Computed values

| Formula | Space group | Case | Method | Remark | Result |
|---|---|---|---|---|---|
| the reaction TaCl5* → TaCl4* + Cl* on Al-terminated Al3Ta(110) precovered with 4.3 I per nm² | - | 1.4 nm² cell | r²SCAN+rVV10//rev-vdW-DF2 | the same calculation in rev-vdW-DF2 missed its lab check on clean surfaces' barriers; it binds differently on the clean surface | transition-state destabilisation relative to the clean surface, both energies referenced to the gas (positive = less stable) 2.00 eV |
| amorphous mixed oxide of indium, gallium and zinc in the atomic proportions 1:1:4 | - | In atom (with a share of the trapped electrons; neighbours O at 2.08 and 2.13 Å; nearest metal Zn at 2.86 Å; 3.28 Å from the defect) at interstitial H (charge -1; as a hydroxyl; nearest metals Ga at 2.5 Å, Zn at 2.6 Å, Zn at 2.6 Å, Zn at 2.9 Å and Ga at 2.9 Å) | DFT-r2SCAN | a learned potential made the glass; it may ionize in a larger cell; metals trap two of the electrons, and in HSE06 such forms are almost never as stable as charge +1 | additional s electron count in the atom's sphere compared with its defect-free value 0.28 |
| regular As-As bond + 2 F, near the Al2O3/In0.5Ga0.5As(001) interface, As-terminated | - | 1.2 Å inside In0.5Ga0.5As from interface 2, where its bottom As-terminated (001) surface meets Al2O3 | HISS | one site in one model; a lower state of another sort isn't counted; the passivant doesn't stay bonded at the defect; includes a wider rearrangement of the stack; not checked against measurements | passivation reaction energy E_r (products minus reactants) using F2 molecules as the reference, with the Fermi level halfway between the In0.5Ga0.5As band edges -8.11 eV; passivation reaction energy (negative if exothermic) from 2 HF, releasing H2 (Fermi level at mid-gap of In0.5Ga0.5As) -2.03 eV |
| CH3CH2I* → C2H5* + I* on Rh(111) already carrying 9.9 × 10¹⁴ CO/cm² | - | periodic surface cell of 1.01 square nanometres | rev-vdW-DF2 | this method missed its lab check on clean surfaces' barriers; any barrier to entering the layer is left out | transition-state energy relative to the gas-phase reactant 0.00 eV |
| Os | P63/mmc | F trapped at a vacancy, F next to 3 Os, including the vacancy's formation, F taken from F2 gas | PBEsol on rescaled r²SCAN geometries | not checked against measurements | solution energy E_sol excluding zero-point energy 3.26 eV; energy of solution corrected for zero-point vibrations using r2SCAN frequencies 3.29 eV |
| 6-cation-layer rutile (P42/mnm) GeO2(110) slab in vacuum | - | p(2×1), clean surfaces, 1 Si on Ge sites per 36 Å², dopants in the central layers | PBEsol on r²SCAN+rVV10 geometries | not checked against measurements | solution energy (taking up α-cristobalite and giving off rutile GeO2) 0.392 eV per Si; size of the change in the vacuum-level discontinuity caused by doping 0.05 eV |
| aqueous conversion of [Mo(C2H4NO2)(OH)3(H2O)] (distorted octahedral, triplet, ligand bound by 1 amine N and 1 carboxyl O) to [MoO(C2H4NO2)(OH)(H2O)] (trigonal bipyramidal, singlet, ligand bound by 1 amine N and 1 carboxyl O) | - | balanced by liquid water; ligand, in any protonation state: glycinate | ωB97M-V/SMD//B3LYP-D4 with no outer waters | not checked against measurements | standard free energy change ΔG° at 25 °C 3.2 kJ mol⁻¹ |
| monoclinic HfO2(-111) hydroxylated to 2.3 bridged and 2.3 terminal OH groups/nm² | - | C atom (in COS; bonded to O and S, and to O of the surface) of reacted COS (turned into CHO2S (with OH from the slab, on Hf)), surface coverage 0.76 nm⁻² | HSE06 ΔSCF on r²SCAN+rVV10 geometries | not checked against measurements; other products may be lower; less sure, as electrons probably drifted into a level that the hole pulls down | binding-energy shift ΔE_b of the C 1s photoemission peak, taking C attached to both O and S in gas-phase COS as zero -1.17 eV |
| O-deficient, Sr-doped monoclinic Hf0.25Zr0.75O2 (P21/c), 3.12% of cation sites holding Sr and 1.56% of O sites empty for charge neutrality | - | fully relaxed Zr24Hf7SrO63 supercell, one special quasi-random structure | r²SCAN+rVV10 | not checked against measurements | energy relative to the polar orthorhombic Pca2_1 phase -23.8 meV per formula unit |
| amorphous mixed oxide of indium, gallium and zinc in the atomic proportions 1:3:6 | - | O atom (bonded to 1 In, 1 Ga and 1 Zn; 3.48 Å from the defect) at an O vacancy (charge 0; the missing O was bonded to 1 In, 1 Ga and 2 Zn; nearest metals Zn at 1.6 Å, Zn at 1.7 Å, In at 2.2 Å, Ga at 2.4 Å and Zn at 2.8 Å) | DFT-r2SCAN | such values missed their lab check; a learned potential made the glass | oxygen-17 quadrupolar coupling C_Q 3.28 MHz; asymmetry parameter η of the electric field gradient tensor 0.04 |
| HfZrO4 (HZO) | Pc | titanium incorporated on the hafnium sublattice adjacent to aluminum incorporated on the hafnium sublattice, polar orthorhombic phase, Hf and Zr in alternate (001) planes, charge 0, spin 1/2, about C1 symmetry, nucleus: Zr with 7 O at 2.05 to 2.34 Å, 3.57 Å from the atom with the most spin | DFT-HSE06 | a lower, rearranged state exists; the isotropic part is numerically unsure by about 3 MHz; the isotropic part lacks core polarization | smallest-magnitude principal value of the ⁹¹Zr hyperfine tensor 1.65 MHz; zirconium-91 principal hyperfine coupling (intermediate in magnitude) 2.61 MHz; largest-magnitude principal value of the ⁹¹Zr hyperfine tensor 2.93 MHz |
| aqueous Al(OH)F(H2O)-OAl(OH)2(H2O) | - | before any attack on the bond shown by the dash | B3LYP-D4/C-PCM | - | d(Al–O) for the bond to the leaving group 1.831 Å |
| single In adatom on F-terminated Si(111) (one F per surface Si atom) | - | - | r²SCAN+rVV10 | may depend on the cell and k-mesh; an idealized termination | distance to the closest F atom at the energetically most favorable site 2.52 Å; elevation above the unadsorbed surface's outermost atom at the energetically lowest site 1.45 Å; adatom local spin magnetic moment, magnitude, by Hirshfeld analysis at the energetically most favourable site 0.00 μ_B |
| amorphous mixed oxide of indium, gallium and zinc in the atomic proportions 2:1:3 | - | O atom (bonded to 3 In and 2 Zn; to 3 In and 1 Zn without the defect; 2.75 Å from the defect) at an O vacancy (charge 0; the missing O was bonded to 2 In and 2 Zn; nearest metals Zn at 1.4 Å, In at 1.8 Å, Zn at 1.9 Å, In at 2.5 Å and In at 3.5 Å) | LAK on r²SCAN geometries | such values missed their lab check; a learned potential made the glass | oxygen-17 quadrupolar coupling C_Q 2.07 MHz |
| α-gallium nitride | - | zinc incorporated on the gallium sublattice adjacent to fluorine incorporated on the nitrogen sublattice, charge -1, atom: F with 2 Ga at 1.89 to 2.14 Å and 1 Zn at 2.08 Å, part of the defect | HSE06 ΔSCF on r²SCAN geometries | such values missed their lab check, which had only other elements | F 1s binding energy minus that of fluorine substituting for nitrogen in charge state +2 -2.78 eV |
| homogeneous gas-phase protolytic reaction between SiH2I2 and (CH3)3CNH2 producing SiHI2NHC(CH3)3 and H2 | - | - | ωB97M-V//ωB97X-D3(BJ) | this method missed its lab check on activation energies | H(TS) − H(separated reactants) at 298 K on the singlet (S = 0) surface 131.6 kJ mol⁻¹ |
| NiCl2* + Si(CH3)3* → NiCl* + SiCl(CH3)3* on Ni(111) | - | - | harmonic transition-state theory on r²SCAN+rVV10//rev-vdW-DF2 | the same calculation in rev-vdW-DF2 missed its lab check on barriers; only an estimate, as no saddle converged | common logarithm of the rate constant of the forward reaction in s⁻¹ per site, at 200 °C and unit coverages -6.8; common logarithm of the rate constant of the forward reaction in s⁻¹ per site, at 300 °C and unit coverages -3.5; common logarithm of the rate constant of the forward reaction in s⁻¹ per site, at 400 °C and unit coverages -1.2; log10 k_b (s⁻¹ per site, unit coverages) at 300 °C 5.0 |
| alpha-quartz SiO2 | P3221 | Sn on Si's site next to interstitial Cu, charge 0, spin 1/2, about C1 symmetry, nucleus: Cu with 3 O at 1.97 to 2.05 Å, part of the defect, 3.0 Å from the atom with the most spin | DD-PBE0 on HSE06 geometries | transition-metal guests' couplings missed their lab check; this charge is never the stable one | ⁶³Cu isotropic hyperfine constant -16.8 MHz; dipolar ⁶³Cu hyperfine coupling A_dip (A∥ = A_iso + 2A_dip) -2.62 MHz |
| S-doped Ge (Fd-3m, 6.8×10²⁰ cm⁻³, 1.56 at.% substitutional S) | - | neutral dopants in a periodic supercell, undoped r2SCAN lattice parameters, without SOC, CBM taken at L | DFT-r2SCAN | not checked against measurements; its carriers are neither clearly free nor bound | ΔE_V on doping (host-core aligned) -0.116 eV; remaining spectral weight at the top of the valence band 94 %; proportion of the VBM wavefunction residing on S 1.9 %; energy shift of the bottom of the conduction band on doping, with the cores of the host atoms lined up -0.125 eV; retained spectral weight at the conduction band minimum (CBM) 92 %; S contribution to the conduction band minimum 1.8 % |
| pristine platinum (111) substrate | - | surface Pt atom (bonded to 9 Pt, and to N of the adsorbate; 0.2 Å above the adsorbate-free surface's top heavy atom; one of 2 alike) beside the adsorbed product of the step SiMe3* → SiMe2* + Me* (earlier: SiMe3(NMe2) dissociates at its bond to NMe2), surface coverage 0.94 nm⁻² | RPBE ΔSCF on r²SCAN+rVV10 geometries | its lab check passed, but had no case like this; the program warned about the relaxation's electronic state; the product may have lower forms | Pt 4f7/2 core-level binding energy relative to E_F (calibrated against one experimental peak) 71.28 eV; Pt 4f7/2 CLS relative to the substrate component 0.22 eV |
| reaction 1/3 [CuCl]3(g) + 1/4 (CH3)2NNH2(g) → Cu(s) + 1/4 CH2NH(g) + 1/4 HCN(g) + HCl(g) | - | - | CCSD(T) with measured sublimation enthalpies | - | reaction enthalpy ΔH at T = 298 K 0.46 eV |
| BH2 on F/Ir(211) at an F precoverage of 14.6 atoms/nm² | - | periodic surface cell of 1.09 square nanometres | r²SCAN+rVV10//rev-vdW-DF2 | the same calculation in rev-vdW-DF2 missed its lab check on clean surfaces; the layer rearranges into a higher form than its reference, and a lower one may exist; an adsorbed state may be short-lived; the layer has a lower arrangement that the search missed | adsorption energy difference from the bare surface (positive if weaker) 0.43 eV |
| α-alumina | R-3c | aluminum vacancy adjacent to yttrium incorporated on the aluminum sublattice, charge 0, spin 1/2, about C1 symmetry, nucleus: Al with 6 O at 1.86 to 1.97 Å, part of the defect, 3.64 Å from the atom with the most spin | r²SCAN on HSE06 geometries | a lower, rearranged state exists; the isotropic part lacks core polarization | isotropic hyperfine parameter a for ²⁷Al -0.86 MHz; ²⁷Al dipolar hyperfine coupling b (A_∥ = a_iso + 2b) 0.34 MHz |
| outward O diffusion at ZrSi2(021) (Si-terminated) | - | c shortest, b longest, most weakly held atom of an adsorbed O layer, 9.8 atoms per nm² (6 per cell), remainder left on the surface, deeper minimum (2.58–5.16 Å) to shallower minimum (≤ 2.58 Å), both lowest-energy sites | rev-vdW-DF2 + harmonic transition-state theory | not checked against measurements | log₁₀ rate constant (s⁻¹) at 200 °C 2.0; log₁₀ rate constant (s⁻¹) at 300 °C 3.9; log₁₀ rate constant (s⁻¹) at 400 °C 5.3 |
| tetragonal ZrSiO4 (zirconium silicate) | I41/amd | lanthanum incorporated on the zirconium sublattice adjacent to fluorine incorporated on the oxygen sublattice, charge -1, spin 1/2, about Cs symmetry, nucleus: F with 1 Si at 1.65 Å, 1 Zr at 2.38 Å and 1 La at 2.54 Å, part of the defect, 2.38 Å from the atom with the most spin | DFT-HSE06 | this charge is never the stable one; in a test radical the isotropic part was over 25% off the all-electron value | ¹⁹F isotropic hyperfine interaction A_iso -9.41 MHz; anisotropic ¹⁹F hyperfine constant b (A∥ = a + 2b) 11.6 MHz |
| neutral Zn–S bond hydrolysis in Zn(OH)(H2O)2–SH (ZnS cluster model) in water | - | neat H₂O, hydrolytic route, 3 added explicit H₂O | ωB97M-V/SMD//B3LYP-D4 | this method missed its lab check; the change with temperature is unreliable; the metal has fewer neighbors than in many solids, so may react far more easily than its film; the metal may hold too few waters; ωB97M-V's barriers on metals are below measured ones | activation free energy at 80 °C (largest rise from the reactants or any earlier minimum) 66.5 kJ mol⁻¹; lg(k/s⁻¹) per bond from Eyring theory in pure H2O at 80 °C 3.0; activation free energy at 160 °C (largest rise from the reactants or any earlier minimum) 82.7 kJ mol⁻¹; lg(k/s⁻¹) per bond from Eyring theory in pure H2O at 160 °C 3.0 |
| surface step MoF6* + Al* → MoF5* + AlF* on an Mo(321) slab carrying 5.4 preadsorbed Al atoms per nm² | - | periodic surface cell of 1.11 square nanometres | rev-vdW-DF2 | this method missed its lab check on clean surfaces' barriers; the clean surface's value is doubtful; further bonds break past the saddle | transition-state destabilisation relative to the clean surface, both energies referenced to the gas (positive = less stable) 0.70 eV |
| La-doped antipolar orthorhombic Pbca ZrO2 with 6.25% La on the cation sites and 1.56% charge-compensating O vacancies on the O sites | - | epitaxially strained to the (001) plane of the polar phase at +2% biaxial strain, in its own lowest-energy orientation, single Zr30La2O63 SQS | HSE06 on r²SCAN+rVV10 geometries | not checked against measurements | calculated electronic band gap (counting any defect levels) 5.08 eV |
| hydroxylated β-Ga2O3(010), with 5.8 terminal OH and 5.8 bridging OH per nm² | - | surface O atom (bonded to 2 Ga, and to Ga of the adsorbate; 1.8 Å below the adsorbate-free surface's top heavy atom) beside the adsorbed product of the step O-GaEt2* + N2O → O-GaEt(OEt)* + N2 (earlier: GaEt3 binds at O-H and loses Et as C2H6), coverage 0.73 per nm² | r²SCAN+rVV10 | the product may have lower forms | shortest O–Ga bond length 1.86 Å; longest O–Ga bond 1.92 Å; length of the O-Ga bond to the adsorbed species 1.85 Å |
| second intermediate in the aqueous cleavage of the Si-O bond of Si(OH)3-OB(OH)2 (a cluster model of borosilicate glass) by HF with HCl | - | 3 further explicit waters, etchant at 1 mol/L, its parts already together, associative path; at this point: adduct | B3LYP-D4/C-PCM | - | d(Si–O) for the bond to the leaving group 1.938 Å; silicon–fluorine distance in the new bond 1.684 Å; bond angle between the newly attached and departing groups 179 deg |
| F-doped amorphous In-Zn-O (one F_O, In:Zn = 1:1) | - | at an O position whose bonds measured 1.86 and 1.88 Å to Zn and 2.07 Å to In before the defect was introduced | DFT-r2SCAN | a learned potential made the glass; not checked against measurements; one site in one model | Fermi level, counted upwards from the conduction band minimum, at which the ion takes two electrons and parts into a neutral O vacancy and a distant ion (charge +1) 0.67 eV |
| substrate-free ZrO2 film with a thickness of 8 cation layers, cut parallel to the (101) plane of the polar Pca21 crystal | - | c as the polar axis, O exchanged for F on the negative surface and F⁻ adsorbed on the positive surface, 3 of each per 1×2 cell of area 74 Å² | one-shot HSE06 on r²SCAN+rVV10 orbitals and geometries | not checked against measurements; the k-mesh can miss a band edge | χ (bulk CBM, P⁺ surface) 2.62 eV; electron affinity (EA) based on the bulk conduction band edge, on the face with negative polarisation charge 2.48 eV |